crystal  symmetry  case  theory  ionization energy [eV]
ZrMoSe4  Cm  two-dimensional (2D) nanosheet, number of layers: 1  HSE06+D3(BJ)  6.26